Computed values

Compound  System  Method  Remark  Result
one Na atom on free-standing monolayer 1H-MoSe2 with a vacancy of one Mo and three of its Se neighbours (cut from the upper face)  where it lands from above  r2SCAN+rVV10  this method missed its lab check  out-of-plane position relative to the sheet centre plane 2.47 Å
single W atom on free-standing monolayer 1H-WS2 with one S of the top layer substituted by O  initial adsorption site, atom arriving from below  r2SCAN+rVV10  this method missed its lab check  out-of-plane position relative to the sheet centre plane -2.70 Å
1H-NbS2 monolayer, free-standing, with one top-side S point vacancy and one Ti atom  adsorbed from above  rev-vdW-DF2  the same calculation in r2SCAN+rVV10 missed its lab check  out-of-plane position relative to the sheet centre plane 2.07 Å
single Fe atom on free-standing monolayer 1H-TaS2 with one S of the top layer substituted by O  adsorbed from above  rev-vdW-DF2  the same calculation in r2SCAN+rVV10 missed its lab check  out-of-plane position relative to the sheet centre plane 1.98 Å
Al adatom on free-standing 1H-WSe2 monolayer with a WSe_3 vacancy cut from the upper face, one W removed with three of its Se neighbours  at the lowest-energy site  r2SCAN+rVV10  -  out-of-plane position relative to the sheet centre plane 0.00 Å; QB(Al) 1.77 e; μ_Al (Hirshfeld) 0.04 μB; net spin magnetization 1 μB; shortest Al-Se distance 2.44 Å; shortest Al-W distance 2.71 Å
Ti adatom on free-standing 1H-MoSe2 monolayer with a MoSe_3 vacancy cut from the upper face, one Mo removed with three of its Se neighbours  initial adsorption site, atom arriving from below  r2SCAN+rVV10  this method missed its lab check  out-of-plane position relative to the sheet centre plane -0.42 Å
one strontium atom on a suspended hexagonal BN single layer with one nitrogen monovacancy  activated state for permeation through the membrane  r2SCAN+rVV10  -  out-of-plane position relative to the sheet centre plane -0.59 Å; QB(Sr) 1.52 e; μ_Sr (Hirshfeld) 0.13 μB; net spin magnetization 1 μB; shortest Sr-N distance 2.32 Å; shortest Sr-B distance 2.46 Å
one Mg atom on free-standing monolayer 1H-WSe2 with a vacancy of one W and three of its Se neighbours (cut from the upper face)  where it lands from above  r2SCAN+rVV10  this method missed its lab check  out-of-plane position relative to the sheet centre plane 0.48 Å
1H-NbS2 monolayer, free-standing, with one top-side S point vacancy and one Fe atom  adsorbed from above  rev-vdW-DF2  the same calculation in r2SCAN+rVV10 missed its lab check  out-of-plane position relative to the sheet centre plane 1.81 Å
one Zr atom on free-standing monolayer 1H-WS2 with one S vacancy in the upper face  at the transition state for passing through  r2SCAN+rVV10  -  out-of-plane position relative to the sheet centre plane -0.89 Å; QB(Zr) 1.54 e; μ_Zr (Hirshfeld) 0.18 μB; net spin magnetization 0 μB; shortest Zr-S distance 2.34 Å; shortest Zr-W distance 2.60 Å
single K atom on free-standing monolayer 1H-WS2 with one S of the top layer substituted by O  adsorbed from above  r2SCAN+rVV10  this method missed its lab check  out-of-plane position relative to the sheet centre plane 3.54 Å
single Sb atom on suspended single-layer 1T-HfSe2 with one V_Se in the top face  adsorbed from above  r2SCAN+rVV10  this method missed its lab check  out-of-plane position relative to the sheet centre plane 1.97 Å
1H-MoS2 monolayer, free-standing, with one top-side S point vacancy and one Sb atom  activated state for permeation through the membrane  r2SCAN+rVV10  -  out-of-plane position relative to the sheet centre plane -1.43 Å; QB(Sb) 0.48 e; μ_Sb (Hirshfeld) 0.18 μB; net spin magnetization 1 μB; shortest Sb-S distance 2.29 Å; shortest Sb-Mo distance 2.60 Å
Rh adatom on free-standing 1H-MoSe2 monolayer with a MoSe_3 vacancy cut from the upper face, one Mo removed with three of its Se neighbours  initial adsorption site, atom arriving from below  r2SCAN+rVV10  this method missed its lab check  out-of-plane position relative to the sheet centre plane -0.31 Å
one In atom on free-standing monolayer 1H-WSe2 with one Se vacancy in the upper face  at the transition state for passing through  r2SCAN+rVV10  -  out-of-plane position relative to the sheet centre plane -1.48 Å; QB(In) 0.59 e; μ_In (Hirshfeld) 0.04 μB; net spin magnetization 1 μB; shortest In-Se distance 2.36 Å; shortest In-W distance 2.52 Å
single Ni atom on suspended single-layer 1T-PtSe2 with one V_Se in the top face  activated state for permeation through the membrane  r2SCAN+rVV10  -  out-of-plane position relative to the sheet centre plane 0.30 Å; QB(Ni) 0.36 e; μ_Ni (Hirshfeld) 0.28 μB; net spin magnetization 0 μB; shortest Ni-Pt distance 2.31 Å; deformation energy of the sheet 0.53 eV
one Ru atom on free-standing monolayer 1H-MoS2 with one S vacancy in the upper face, at 4% biaxial tension  where it lands from below  r2SCAN+rVV10  this method missed its lab check  out-of-plane position relative to the sheet centre plane -2.02 Å
single Cd atom on suspended single-layer 1T-PtSe2 with one V_Se in the top face  activated state for permeation through the membrane  r2SCAN+rVV10  -  out-of-plane position relative to the sheet centre plane -0.59 Å; QB(Cd) 0.74 e; μ_Cd (Hirshfeld) 0.00 μB; net spin magnetization 0 μB; shortest Cd-Se distance 2.57 Å; shortest Cd-Pt distance 2.59 Å
1H-MoTe2 monolayer, free-standing, with one top-side Te point vacancy and one Cr atom  adsorbed from above  r2SCAN+rVV10  this method missed its lab check  out-of-plane position relative to the sheet centre plane 1.88 Å
one Y atom on free-standing monolayer 1T-PtSe2 with one Se vacancy in the upper face  at the transition state for passing through  r2SCAN+rVV10  -  out-of-plane position relative to the sheet centre plane -2.23 Å; QB(Y) 1.85 e; μ_Y (Hirshfeld) 0.00 μB; net spin magnetization 1 μB; shortest Y-Se distance 2.59 Å; shortest Y-Pt distance 2.61 Å
single K atom on suspended single-layer 1T-HfS2 with one V_S in the top face  initial adsorption site, atom arriving from below  r2SCAN+rVV10  this method missed its lab check  out-of-plane position relative to the sheet centre plane -3.66 Å
one Zn atom on free-standing monolayer 1H-NbS2 with one S vacancy in the upper face  where it lands from below  rev-vdW-DF2  the same calculation in r2SCAN+rVV10 missed its lab check  out-of-plane position relative to the sheet centre plane -3.08 Å
1H-TaS2 monolayer, free-standing, with one top-side S point vacancy and one Bi atom  activated state for permeation through the membrane  rev-vdW-DF2  -  out-of-plane position relative to the sheet centre plane -0.87 Å; QB(Bi) 0.02 e; μ_Bi (Hirshfeld) 0.00 μB; net spin magnetization 0 μB; shortest Bi-S distance 2.49 Å; shortest Bi-Ta distance 2.73 Å
Rh adatom on free-standing 1H-MoS2 monolayer with a MoS_3 vacancy cut from the upper face, one Mo removed with three of its S neighbours  activated state for permeation through the membrane  r2SCAN+rVV10  the top is a crossing of two electronic states  out-of-plane position relative to the sheet centre plane -0.18 Å; QB(Rh) 0.00 e; μ_Rh (Hirshfeld) 0.41 μB; net spin magnetization 3 μB; shortest Rh-S distance 2.28 Å; shortest Rh-Mo distance 3.09 Å